We ran a mean-field microkinetic model on RPBE//rev-vdW-DF2 (worse than guessing on published processes) on Rh deposition on an Rh(111) substrate by thermal ALD with sequential exposures to RhCl3 and then CH3OH (doses: 10 Pa for 2 s then 100 Pa for 10 s, with 5 s purges) (remark: this model missed its lab check; no growth of Rh; that may be false, as this functional puts deposition too far uphill) and found that its net Rh atom uptake per ALD cycle at 100 °C is 0.0095 atoms/nm².